Within HSE06 on r2SCAN+rVV10 geometries, polar orthorhombic (Pca21) Hf0.5Zr0.5O2 with Ce on 6.25% of the cation sites ((001) film, +1% epitaxial strain, one Hf15Zr15Ce2O64 SQS supercell) (remark: not checked against measurements) is found to have a computed energy gap (counting any defect levels) of 3.92 eV.